Simulation summary

Ru₆Ag₅Zn₂Al₂Ge₃ in No. 123 / r2SCAN / shear modulus 71 GPa / Young's modulus 184 GPa
Cr₂SiB₂ in No. 65 / r2SCAN / shear modulus 169 GPa / Young's modulus 424 GPa
Tl₂LaSbS₄ in No. 1, non-spin-polarized / r²SCAN+rVV10 / shear modulus 14.3 GPa / Young's modulus 37.3 GPa
WRe₈C in No. 160 / r2SCAN / shear modulus 156 GPa / Young's modulus 411 GPa
Mg₄HgSiB₄ in No. 187 / r2SCAN / shear modulus 61 GPa / Young's modulus 153 GPa
MgPdPtSb in No. 216 / r²SCAN+rVV10 / shear modulus 28 GPa / Young's modulus 78 GPa
LaMg₅Sb₉Se₉S₁₁ in No. 8 / r2SCAN / shear modulus 9 GPa / Young's modulus 23 GPa
GeSiH3 in C2/m / r²SCAN+rVV10 / shear modulus 13 GPa / Young's modulus 30 GPa
SrZn₃Al₂ in No. 191 / r2SCAN / shear modulus 38 GPa / Young's modulus 96 GPa
CrMoN₄ in No. 59 / r2SCAN / shear modulus 224 GPa / Young's modulus 551 GPa
CoGe (cobalt monogermanide) in No. 191 / r2SCAN / shear modulus 106 GPa / Young's modulus 265 GPa
Tb₃HfS₆ in No. 11 / r²SCAN+rVV10 / shear modulus 56 GPa / Young's modulus 142 GPa
Sr7Ge5N4 in P21/m / r²SCAN+rVV10 / shear modulus 35 GPa / Young's modulus 86 GPa
AgZn2InSe4 in I-4 / r²SCAN+rVV10 / shear modulus 20 GPa / Young's modulus 55 GPa
Cu7S3Cl4 in Cm / r2SCAN / shear modulus 17 GPa / Young's modulus 47 GPa
HoCoSi in No. 62 / r2SCAN / shear modulus 64 GPa / Young's modulus 158 GPa
CsAgSiTe₃ in No. 198 / r²SCAN+rVV10 / shear modulus 6 GPa / Young's modulus 15 GPa
BaGaP₂N₅ in No. 19 / r²SCAN+rVV10 / shear modulus 77 GPa / Young's modulus 201 GPa
Hf2ZrGeO8 in I-42m / r2SCAN / shear modulus 45 GPa / Young's modulus 126 GPa
Li₃SnSb₃Te₆Se in No. 146 / r2SCAN / shear modulus 14 GPa / Young's modulus 35 GPa
WSb6O12 in R-3 / r2SCAN / shear modulus 13 GPa / Young's modulus 32 GPa
MnCu₇ in No. 12 / r2SCAN / shear modulus 56 GPa / Young's modulus 149 GPa
InSn₂Sb in No. 122 / r²SCAN+rVV10 / shear modulus 21 GPa / Young's modulus 54 GPa
TaRe₂B in No. 63 / PBEsol / shear modulus 186 GPa / Young's modulus 472 GPa
WSi2 in P63/mmc / r²SCAN+D4 / shear modulus 78 GPa / Young's modulus 205 GPa; vs observed: WSi2 (I4/mmm): shear modulus 204 GPa, Young's modulus 468 GPa
AgCrVO₃F₃ in No. 19 / r²SCAN+U / shear modulus 23 GPa / Young's modulus 61 GPa
Sc₄Ir₈Al₃Si in No. 221 / r2SCAN / shear modulus 47 GPa / Young's modulus 131 GPa
RhSi₄O₈N₂Br in No. 11 / r²SCAN+rVV10 / shear modulus 19 GPa / Young's modulus 46 GPa
LiMnAg in No. 129 / r2SCAN / shear modulus 18 GPa / Young's modulus 47.6 GPa
Ba₂PdCu in No. 194 / r²SCAN+rVV10 / shear modulus 7 GPa / Young's modulus 18 GPa
TaV5Si2 in P-4m2 / r2SCAN / shear modulus 88 GPa / Young's modulus 230 GPa
YRh₄Cd in No. 216 / r2SCAN / shear modulus 67 GPa / Young's modulus 178 GPa